First-principles data

monoclinic Ga2Se3, substitutional Ca on the Ga site (site 2 of 2), 1 in 20 | HSE06 hybrid DFT | theoretical widest gap near the Fermi level: 1.153 eV | theoretical gap between filled and empty levels: 1.153 eV | net spin moment of the cell: 1 μB | largest spin moment on one atom: 0.302 μB; vs expt.: undoped Ga2Se3 (β, Cc): band gap = 2.04 eV (77 K, indirect, electroabsorption)
GeBiSbTe4 (P2), neutral Sb-on-Bi antisite defect (site 1 of 2), 28-atom cell | HSE06 hybrid DFT | theoretical widest gap near the Fermi level: 0.218 eV | theoretical gap between filled and empty levels: 0.218 eV; vs expt.: undoped GeBiSbTe4 (trigonal, R-3m): band gap = 0.2 eV
WO3 (P-421m), substitutional Hf on the W site, 1 in 8 | DFT-LDA | theoretical widest gap near the Fermi level: 1.385 eV | theoretical gap between filled and empty levels: 0.000 eV; vs expt.: undoped WO3 (monoclinic): band gap = 2.6 eV (approximate value)
MgS (Pmmn) | HSE06 hybrid DFT | theoretical widest gap near the Fermi level: 4.426 eV | theoretical gap between filled and empty levels: 4.426 eV